DFT results

According to PBEsol on HSE06 geometries, Mg on In's site next to N on O's site in bixbyite In2O3 (space group Ia-3) (charge +2, spin 1, on the In site with 6 O at a mean 2.19 Å, about C1 symmetry, nucleus: In with 5 O at 2.10 to 2.17 Å, 3.47 Å from the atom with the most spin) (remark: the isotropic part lacks core polarization) has an indium-115 isotropic HFC constant of 17.6 MHz and an anisotropic ¹¹⁵In hyperfine interaction constant b (A∥ = a + 2b) of 2.48 MHz.

According to HSE06, Li on Zn's site next to W on In's site in InGaZnO4 (space group P2/m) (Ga and Zn ordered in rows, charge +1, spin 1/2, on the In site with 6 O at a mean 2.19 Å, about C1 symmetry, nucleus: In with 6 O at 2.14 to 2.26 Å, 3.34 Å from the atom with the most spin) (remark: sensitive to the k-mesh; the isotropic part lacks core polarization) has an indium-115 isotropic HFC constant of 381 MHz and an anisotropic ¹¹⁵In hyperfine interaction constant b (A∥ = a + 2b) of 5.53 MHz.

According to r²SCAN on HSE06 geometries, the point defect In_P in indium phosphide (charge 0, spin 1, about C3v symmetry, nucleus: In with 4 P at 2.54 to 2.56 Å, 6.56 Å from the atom with the most spin, mean of 3 alike) (remark: the isotropic part lacks core polarization; in a test radical the isotropic part was over 25% off the all-electron value) has an indium-115 isotropic HFC constant of 16.2 MHz and an anisotropic ¹¹⁵In hyperfine interaction constant b (A∥ = a + 2b) of 2.19 MHz.

At the PBEsol on HSE06 geometries level, In on Hf's site in HfO2 (space group Pca21) (charge 0, spin 1/2, about C1 symmetry, nucleus: In with 7 O at 2.07 to 2.47 Å, part of the defect, 2.47 Å from the atom with the most spin) (remark: a lower, rearranged state exists; the electron may be partly the host's own; the isotropic part lacks core polarization) shows an indium-115 isotropic HFC constant of -65.7 MHz and an anisotropic ¹¹⁵In hyperfine interaction constant b (A∥ = a + 2b) of 2.13 MHz.

At the HSE06 level, the (In_Ga + Mn_Ga) complex in gallium nitride (charge -1, spin 5/2, about Cs symmetry, nucleus: In with 4 N at 2.08 to 2.11 Å, part of the defect, 3.21 Å from the atom with the most spin) (remark: the isotropic part lacks core polarization) shows an indium-115 isotropic HFC constant of 8.42 MHz and an anisotropic ¹¹⁵In hyperfine interaction constant b (A∥ = a + 2b) of 0.61 MHz.

At the HSE06 level, In on Ga's site next to Zn on Ga's site in beta-Ga2O3 (space group C2/m) (charge 0, spin 1/2, on the Ga site with 4 O at a mean 1.84 Å and the Ga site with 6 O at a mean 2.00 Å, about Cs symmetry, nucleus: In with 6 O at 2.07 to 2.20 Å, part of the defect, 3.7 Å from the atom with the most spin) (remark: the isotropic part lacks core polarization) shows an indium-115 isotropic HFC constant of -6.11 MHz and an anisotropic ¹¹⁵In hyperfine interaction constant b (A∥ = a + 2b) of -0.24 MHz.